gas-phase reaction W(CO)5(PH3) → W(CO)4(PH3) + CO
functional: ωB97M-V//PBE0-D3(BJ)
remark: this method missed its lab check
bond dissociation enthalpy at 298 K: 185.3 kJ mol⁻¹
ΔG_r at 298 K and 1 bar: 135 kJ mol⁻¹
ΔG_r at 500 K and 1 bar: 99 kJ mol⁻¹
ΔG_r at 700 K and 1 bar: 64 kJ mol⁻¹

pair of neutral P and Pd atoms in vacuum, in the lowest electronic state located
functional: scalar-relativistic r2SCAN
highest occupied molecular orbital energy at a separation of 0.25 Å: -7.23 eV
highest occupied molecular orbital energy at a separation of 0.3 Å: -6.09 eV
highest occupied molecular orbital energy at a separation of 0.35 Å: -6.55 eV
highest occupied molecular orbital energy at a separation of 0.4 Å: -6.29 eV
highest occupied molecular orbital energy at a separation of 0.45 Å: -6.23 eV
highest occupied molecular orbital energy at a separation of 0.5 Å: -6.44 eV

3C-silicon carbide (space group F-43m), point defect Al_Si, defects of charge -1 at 1 × 10²⁰ cm⁻³, no scattering by free electrons or holes
functional: PBEsol (partly with r2SCAN force constants) + T-matrix and Boltzmann transport
remark: the same calculation in r2SCAN missed its lab check on dopants that give free carriers; the defect's scattering is probably a little low
defect contribution to the mean phonon scattering rate at 2 THz: 0.014 ns⁻¹
defect contribution to the mean phonon scattering rate at 3 THz: 0.067 ns⁻¹
defect contribution to the mean phonon scattering rate at 4 THz: 0.24 ns⁻¹
defect contribution to the mean phonon scattering rate at 6 THz: 2.5 ns⁻¹
defect contribution to the mean phonon scattering rate at 8 THz: 18 ns⁻¹
defect contribution to the mean phonon scattering rate at 12 THz: 16 ns⁻¹

fluorinated bixbyite In2O3(111) (3.4 bridging F/nm²) after adsorption of 2.3 HF/nm², surface unit cell of 1.78 nm²
functional: HSE06//r2SCAN+rVV10
remark: a rebuilt layer, which a real surface needn't reach
change in the vacuum level from the unmodified surface, with potentials aligned deep in the slab: 0.25 eV

cyclo[CH2CH2CH2CHCH] ring adsorbed on Si-terminated PtSi(011) (b < a < c setting)
functional: detailed balance with unit sticking on r2SCAN+rVV10//rev-vdW-DF2
remark: the same calculation in rev-vdW-DF2 missed its lab check on binding energies
log10(k_d/s⁻¹) for desorption at 200 °C: -4.2
log10(k_d/s⁻¹) for desorption at 300 °C: -0.3
log10(k_d/s⁻¹) for desorption at 400 °C: 2.4

a-HfO2 (6.7 OH/nm²), reaction O-H* + Hf(MeCp)2Me(OMe) → O-Hf(MeCp)2(OMe)* + CH4 (Hf(MeCp)2Me(OMe) = methoxo(methyl)bis(methylcyclopentadienyl)hafnium) at a full inhibitor layer of butanethiol (bound by BuSH + OH* → C4H9S* + H2O; 3.3 per nm²), 1.19 nm² surface unit cell
functional: HSE06-D3(BJ)//r2SCAN+rVV10
remark: not checked against measurements; a surface atom is drawn up, over an unknown barrier; an unconfirmed saddle; one patch of a glass that a learned potential made
energy of the transition state with respect to the separated reactants: 1.63 eV
activation barrier relative to the adsorbed state: 2.72 eV
TS energy on the inhibited surface relative to that on the uninhibited surface, each at its best site: 2.30 eV

Ti-doped t-Hf0.5Zr0.5O2 (P42/nmc, 6.25% Ti on cation sites), in-plane lattice fixed to the polar phase's (001) plane at +1% biaxial strain, most stable orientation of this phase, one Hf15Zr15Ti2O64 special quasirandom structure
functional: LDA
remark: the same calculation in r2SCAN+rVV10 missed its lab check; the tetragonal cell is distorted, and is tetragonal only on average
relative energy with respect to the ferroelectric Pca2_1 film: 34.8 meV per formula unit

monoclinic IGZO (space group P2/m), Sn_In-Li_Zn complex, ordered cations, ground-state configuration in each charge state
functional: HSE06
remark: not checked against measurements
lowest principal value of the force dipole tensor at defect charge q = 0 (positive when it dilates the crystal): -5.4 eV
median of the three elastic dipole tensor eigenvalues for the defect with charge 0 (positive when the crystal tends to expand): -4.9 eV
highest principal component of the elastic dipole tensor, P_max (charge state 0, positive for expansion of the host): -3.7 eV

hexagonal nickel antimonide
functional: PBEsol + Boltzmann transport with electron-phonon scattering
remark: the same calculation in r2SCAN missed its lab check on Hall coefficients for a constant mean free path; may not be converged
weak-field ordinary Hall coefficient at 295 K with the magnetic field along the a axis: 0.050 ×10⁻¹⁰ m³/C
R_H (ordinary, B → 0, B ∥ c, T = 295 K, negative if electron-like): -1.56 ×10⁻¹⁰ m³/C
orientationally averaged weak-field ordinary Hall coefficient at 295 K: -0.487 ×10⁻¹⁰ m³/C
phonon-limited Hall mobility at 295 K from direction-averaged transport coefficients: 5.7 cm²/Vs

P42/nmc-phase HfO2 whose cation sites are 6.25% La and whose O sites are 1.56% vacant, the vacancies compensating the dopant, in-plane lattice fixed to the polar phase's (111) plane at +2% biaxial strain, most stable orientation of this phase, one Hf30La2O63 special quasirandom structure
functional: LDA
remark: not checked against measurements; the tetragonal cell is distorted, and is tetragonal only on average
pseudocubic short-axis length: 5.073 Å
pseudocubic lattice parameter b_pc, with a_pc ≤ b_pc ≤ c_pc: 5.101 Å
maximum pseudocubic lattice parameter: 5.159 Å

hexagonal ruthenium (space group P63/mmc), Ta substituting for Ru at the basal ⟨a⟩ edge dislocation, b = 1/3⟨11-20⟩, ξ ∥ ⟨1-100⟩, gliding on (0001), periodic images of the defect 9.3 Å apart along the line
functional: PBEsol
d_NN(Ta) at the dislocation core: 2.51 Å
Löwdin atomic charge of Ta at the dislocation core: 0.21 e
core-centre distance of the minimum-energy site: 1.8 Å
excess Voronoi volume of its most stable site in the clean dislocation core: 8.9 %

amorphous hydrogenated silicon carbonitride (a-SiCN:H) containing 39 at.% hydrogen (Si36N22C28H54 model), one CO2 molecule, closest guest–host pair C···H at 2.02 Å, in one cell's bottleneck centred 1.9 Å from the nearest atom of the glass without the guest
functional: rev-vdW-DF2 on r2SCAN+rVV10 geometries
remark: not checked against measurements; the glass is a bond-switching model; for the intact gas, which may also react with the glass
permeation energy barrier ΔE_perm (top of the easiest pathway through the glass, with the free gas as zero): 0.30 eV
energy barrier for diffusion along the easiest path through the glass (highest point minus lowest-energy site): 0.60 eV